Calculated properties

AlN(10-10) surface with one NH2 on every surface Al atom and one H on every surface N atom, etch step *Al + *NH2 + HF(g) + HF(g) → *Al-F + HF(g) + NH3(g) (HF turning NH2 into NH3, with a second HF as the proton's relay), 0.93 nm² surface cell | r2SCAN+rVV10 (remark: the saddle covers only a later part of the step; charges from the smooth valence density) | q_Bader(reacting Al) at the TS: 2.42 e | q_Bader(reacting N) at the TS: -1.49 e
monoclinic HfO2, B(Hf), N↑ − N↓ equivalent to 1 μB at q = 0 and 0 μB at q = -1 | HISS (remark: it has rearranged away from the named sites; such values missed their lab check) | Eem for electron capture at q = 0 (vertical, if radiative): 3.65 eV